Computed values

Crystal, Case, Method, Remark, Result
pristine Ru(0001), "reaction [C2H3O2]* + AlMe2(OiPr) → Me* + [C2H3O2]AlMe(OiPr)* (AlMe2(OiPr) = isopropoxodimethylaluminium) at a full inhibitor layer of acetic acid (bound by AcOH → C2H3O2* + ½ H2; 7.6 per nm²), 1.57 nm² cell", r2SCAN+rVV10, not checked against measurements, "energy of the transition state with respect to the separated reactants 0.59 eV; barrier height measured from the adsorbed state 1.68 eV; ΔE, separated reactants → adsorbed products -0.84 eV"
"model SiOCH: methylated a-SiO₂, 2.8 Si-CH₃ nm⁻², 1.4 OH nm⁻²", "reaction O-H* + RuCp2 → O-Ru(C5H5)* + CpH (RuCp2 = bis(cyclopentadienyl)ruthenium) at a full inhibitor layer of acetic acid (bound by AcOH + OH* → C2H3O2* + H2O; 0.7 per nm²), 1.45 nm² cell", optB88-vdW//r2SCAN+rVV10, not checked against measurements; one patch of a glass that a learned potential made; the slab may have a lower form, "energy of the transition state with respect to the separated reactants 1.62 eV; barrier height measured from the adsorbed state 2.35 eV; ΔE_TS = E_TS(with inhibitor) − E_TS(without inhibitor), best site on each surface 0.57 eV; ΔE, separated reactants → adsorbed products 0.78 eV; ΔE_r for non-interacting reactants going to non-interacting products 2.24 eV"
pristine Mo(110), "reaction Mo(PhEt)2 → Mo(PhEt)* + PhEt* (Mo(PhEt)2 = bis(ethylbenzene)molybdenum) at a full inhibitor layer of butanal (bound by butanal → C4H7O* + ½ H2; 5.9 per nm²), 1.54 nm² cell", optB88-vdW//r2SCAN+rVV10, "not checked against measurements; a surface atom is drawn up, over an unknown barrier; from a constrained structure, not a true saddle", "energy of the transition state with respect to the separated reactants 7.69 eV; barrier height measured from the adsorbed state 8.56 eV; ΔE_TS = E_TS(with inhibitor) − E_TS(without inhibitor), best site on each surface 10.61 eV"
"monoclinic ZrO₂(1̄11), hydroxylated (4.5 bridging OH per nm²)", "reaction O-H* + MoO2Cl2 → O-MoO2Cl* + HCl at a full inhibitor layer of butanal (bound by butanal + H* → C4H9O*; 3.0 per nm²), less one molecule per cell,, 1.33 nm² cell", optB88-vdW//r2SCAN+rVV10, "not checked against measurements; from a constrained structure, not a true saddle; the products lie above the transition state", "energy of the transition state with respect to the separated reactants -1.29 eV; ΔE_TS = E_TS(with inhibitor) − E_TS(without inhibitor), best site on each surface 0.57 eV"
amorphous TiO₂ film surface with an areal OH density of 4.1/nm², "reaction O-[C5H13O2Si]* + MoO2Cl2 → O-MoOCl2(O[C5H13O2Si])* at a full inhibitor layer of trimethoxy(propyl)silane (bound by Si(nPr)(OMe)3 + H* → SiC5H13O2* + CH4O; 2.0 per nm²), less one molecule per cell,, 1.46 nm² cell", rev-vdW-DF2//r2SCAN+rVV10, "not checked against measurements; from a constrained structure, not a true saddle; one patch of a glass that a learned potential made", energy of the transition state with respect to the separated reactants 0.03 eV; barrier height measured from the adsorbed state 0.99 eV
TiN(100) (clean surface), "reaction [C5H7O2]* + Ru(dmbd)(CO)3 → [C5H7O2]Ru(dmbd)(CO)2* + CO (Ru(dmbd)(CO)3 = tricarbonyl(2,3-dimethylbutadiene)ruthenium) at a full inhibitor layer of acetylacetone (enol) (bound by Hacac → C5H7O2* + ½ H2; 3.4 per nm²), less one molecule per cell,, 1.78 nm² cell", r2SCAN+rVV10, "not checked against measurements; from a constrained structure, not a true saddle", energy of the transition state with respect to the separated reactants 2.20 eV
β-Si3N4(0001) with 6.0 OH and 6.0 NH per nm², "reaction O-[C4H12NSi]* + MoO2Cl2 → O-MoOCl2(O[C4H12NSi])* at a full inhibitor layer of bis(dimethylamino)dimethylsilane (bound by SiMe2(NMe2)2 + H* → SiC4H12N* + C2H7N; 2.0 per nm²), less one molecule per cell,, 1.50 nm² cell", rev-vdW-DF2//r2SCAN+rVV10, not checked against measurements; the slab has a lower form, "energy of the transition state with respect to the separated reactants 1.49 eV; barrier height measured from the adsorbed state 2.25 eV; ΔE, separated reactants → adsorbed products -0.36 eV"
amorphous Al₂O₃ film surface with an areal OH density of 7.2/nm², "reaction [C6H5O]* + MoO2Cl2 → Cl* + [C6H5O]MoO2Cl at a full inhibitor layer of phenol (bound by phenol + OH* → C6H5O* + H2O; 3.6 per nm²), 1.11 nm² cell", r2SCAN+rVV10, "not checked against measurements; from a constrained structure, not a true saddle; one patch of a glass that a learned potential made; the products lie above the transition state; the slab has a lower form", energy of the transition state with respect to the separated reactants 0.15 eV
amorphous HfO2 with 6.7 OH per nm², "reaction [C4H10O3P]H* + Hf(NEtMe)4 → [C4H10O3P]Hf(NEtMe)3* + HNEtMe (Hf(NEtMe)4 = tetrakis(ethylmethylamido)hafnium) at a full inhibitor layer of butylphosphonic acid (bound by BuPO3H2 + OH* → PC4H10O3* + H2O; 3.3 per nm²), 1.19 nm² cell", r2SCAN+rVV10, "not checked against measurements; from a constrained structure, not a true saddle; one patch of a glass that a learned potential made", energy of the transition state with respect to the separated reactants -0.28 eV; barrier height measured from the adsorbed state 0.51 eV
amorphous-like RuO₂ layer on Ru(0001) with 3.8 surface OH per nm² (modelling Ru's native oxide), "reaction O-H* + HfCl4 → O-HfCl3* + HCl at a full inhibitor layer of (dimethylamino)trimethylsilane (bound by SiMe3(NMe2) + H* → SiC3H9* + C2H7N; 2.5 per nm²), 1.57 nm² cell", rev-vdW-DF2//r2SCAN+rVV10, "not checked against measurements; its electronic state is in doubt; one patch of a glass that a learned potential made; other bonds change too; the inhibitors move aside, over an unknown barrier; the top may be a constrained point on the way into the layer", "energy of the transition state with respect to the separated reactants 0.54 eV; ΔE_TS = E_TS(with inhibitor) − E_TS(without inhibitor), best site on each surface 1.20 eV"
non-crystalline SiO₂ with 1 mol of OH per 6 mol of Si (simulation cell Si₃₆O₇₅H₆), "reaction Si-OH + H2O → Si-OH + H2O of one molecule with one Si-OH bond, at one 1.62 Å bond picked for a low product, with the attacked Si bonded to 4 O, and the leaving O to 1 H and 1 Si at an angle of 116° to the bond", rev-vdW-DF2 on r2SCAN+rVV10 geometries, "barely checked against measurements; the glass is a bond-switching model; probably about 0.2 eV too low, to judge by coupled cluster on molecules; leaves out any barrier to the bond's final parting", transition-state energy relative to the gas-phase molecule and pristine glass 0.78 eV; reaction barrier measured from the molecule's most stable state beside the bond 0.81 eV
pristine W(110), "reaction C2H5O* + H2 → EtOH + H* at a full inhibitor layer of ethanol (bound by EtOH → C2H5O* + ½ H2; 6.7 per nm²), 1.48 nm² cell", optB88-vdW//r2SCAN+rVV10, r2SCAN+rVV10 missed its lab check on layers' densities and losses; a barrierless path may exist; the saddle may be that of another motion, energy of the transition state with respect to the separated reactants 0.49 eV; maximum barrier from a local minimum on the reaction path 1.63 eV
7 at.% F-doped silica glass (SiOF) modeled as Si₃₆F₈O₆₈, "reaction Si-F + HCl → Si-Cl + HF of one molecule with one Si-F bond, at one 1.58 Å bond picked as typical, with the attacked Si bonded to F at 1.58, O at 1.60, O at 1.60 and O at 1.63 Å, and the leaving F to 1 Si", r2SCAN on r2SCAN+rVV10 geometries, "barely checked against measurements; the glass is a bond-switching model; probably about 0.2 eV too low, to judge by coupled cluster on molecules", transition-state energy relative to the gas-phase molecule and pristine glass 1.83 eV; reaction barrier measured from the molecule's most stable state beside the bond 1.83 eV
pristine Cu(111), "reaction Hf(NEtMe)4 → Hf(NEtMe)3* + NEtMe* (Hf(NEtMe)4 = tetrakis(ethylmethylamido)hafnium) at a full inhibitor layer of butanethiol (bound by BuSH → C4H9S* + ½ H2; 6.1 per nm²), less one molecule per cell,, 1.48 nm² cell", r2SCAN+rVV10, "not checked against measurements; a surface atom is drawn up, over an unknown barrier; from a constrained structure, not a true saddle", "energy of the transition state with respect to the separated reactants 3.23 eV; barrier height measured from the adsorbed state 3.91 eV; ΔE_TS = E_TS(with inhibitor) − E_TS(without inhibitor), best site on each surface 4.75 eV"
clean TiSi₂(001) with the C54 structure, "reaction Ru(tmm)(CO)3 → Ru(tmm)(CO)2* + CO* (Ru(tmm)(CO)3 = tricarbonyl(trimethylenemethane)ruthenium) at a full inhibitor layer of butylphosphonic acid (bound by BuPO3H2 → PC4H10O3* + H*; 3.8 per nm²), less one molecule per cell,, 1.57 nm² cell", optB88-vdW//r2SCAN+rVV10, "not checked against measurements; a surface atom is drawn up, over an unknown barrier; from a constrained structure, not a true saddle; the slab has a lower form", "energy of the transition state with respect to the separated reactants 0.75 eV; barrier height measured from the adsorbed state 1.76 eV; ΔE_TS = E_TS(with inhibitor) − E_TS(without inhibitor), best site on each surface 2.93 eV"
"bare NiSi(010) surface, indexed in Pnma with b as the shortest axis", "reaction [C6H5N]H* + HfCl4 → [C6H5N]HfCl3* + HCl at a full inhibitor layer of aniline (bound by aniline → C6H6N* + H*; 2.7 per nm²), 1.13 nm² cell", optB88-vdW//r2SCAN+rVV10, "not checked against measurements; from a constrained structure, not a true saddle; the slab has a lower form", energy of the transition state with respect to the separated reactants 0.83 eV; barrier height measured from the adsorbed state 2.02 eV
H-terminated GaN(0001)-(2×2) with N adatoms, "reaction Ga(CH3)3(g) + H* → Ga(CH3)2* + CH4(g) (exchange with a surface group; the molecule's C atom bonds to the surface group's H atom, and the rest of the molecule stays on the surface) at a surface N adatom, 1.05 nm² cell", r2SCAN+rVV10, not checked against measurements; a lower path may exist, E_TS − E(separated reactants) 0.51 eV; activation energy of the reverse reaction starting from the adsorbed products 1.67 eV
otherwise H-covered 4H-SiC(000-1) with bilayer steps, "reaction PH3(g) → PH2* + H* (dissociative adsorption) at two neighbouring atoms of a step's edge (bare Si and bare Si), 2.62 nm² cell", ωB97M-V//r2SCAN+rVV10, r2SCAN+rVV10 missed its lab check on barriers; a barrierless path may exist; a spin crossing wasn't calculated; a structure isn't fully relaxed; its electronic state is in doubt, E_TS − E(separated reactants) -0.61 eV
amorphous Si₄₀O₄₀N₁₈C₁₀H₁₄ cell representing SiOCN with 11 at.% H, "reaction Si-C + NH3 → Si-NH2 + H-C of one molecule with one Si-C bond, at one 1.89 Å bond picked for a low transition state, with the attacked Si bonded to 2 O, 1 N and 1 C, and the leaving C to 2 H and 2 Si at angles of 101°, 111° and 118° to the bond", PBE0-D3(BJ) on r2SCAN+rVV10 geometries, "barely checked against measurements; the glass is a bond-switching model; probably about 0.2 eV too low, to judge by coupled cluster on molecules", transition-state energy relative to the gas-phase molecule and pristine glass 1.05 eV; reaction barrier measured from the molecule's most stable state beside the bond 1.24 eV
phosphosilicate glass with one P to eight Si (modelled as Si32P4O74), "reaction P-O + NH3 → P-NH2 + H-O of one molecule with one P-O bond, at one 1.55 Å bond picked as typical, with the attacked P bonded to 4 O, and the leaving O to 1 P and 1 Si at an angle of 147° to the bond", PBE0-D3(BJ) on r2SCAN+rVV10 geometries, "barely checked against measurements; the glass is a bond-switching model; probably about 0.2 eV too low, to judge by coupled cluster on molecules", transition-state energy relative to the gas-phase molecule and pristine glass 1.59 eV; reaction barrier measured from the molecule's most stable state beside the bond 1.90 eV
porous methylated silica glass (SiCOH) containing two CH3 groups per three Si (modeled by Si₂₇C₁₈O₄₅H₅₄), "reaction Si-O + NH3 → Si-NH2 + H-O of one molecule with one Si-O bond, at one 1.62 Å bond picked as typical, with the attacked Si bonded to 3 O and 1 C, and the leaving O to 2 Si at an angle of 152° to the bond", r2SCAN+rVV10, "barely checked against measurements; the glass is a bond-switching model; probably about 0.2 eV too low, to judge by coupled cluster on molecules", transition-state energy relative to the gas-phase molecule and pristine glass 1.54 eV; reaction barrier measured from the molecule's most stable state beside the bond 1.92 eV
a-Ta₂O₅, "reaction Ta-O + NH3 → Ta-NH2 + H-O of one molecule with one Ta-O bond, lowest found in a search over such bonds", PBE0-D3(BJ) on r2SCAN+rVV10 geometries, "barely checked against measurements; a learned potential made the glass; probably about 0.2 eV too low, to judge by coupled cluster on molecules; the search is unsure in glasses with a metal; the attacked bond doesn't fully break; includes a lasting rearrangement of the glass; a higher saddle may lie on the way", transition-state energy relative to the gas-phase molecule and pristine glass -0.02 eV
amorphous WO3 with 4.1 OH per nm² (a model of tungsten's native oxide), "reaction O-H* + Ru(EtCp)2 → O-Ru(EtCp)* + EtCpH (Ru(EtCp)2 = bis(ethylcyclopentadienyl)ruthenium) at a full inhibitor layer of acetic acid (bound by AcOH + OH* → C2H3O2* + H2O; 3.4 per nm²), 1.46 nm² cell", HSE06-D3(BJ)//r2SCAN+rVV10, "not checked against measurements; from a constrained structure, not a true saddle; its electronic state is in doubt; one patch of a glass that a learned potential made", "energy of the transition state with respect to the separated reactants 2.57 eV; barrier height measured from the adsorbed state 3.50 eV; ΔE_TS = E_TS(with inhibitor) − E_TS(without inhibitor), best site on each surface 2.70 eV"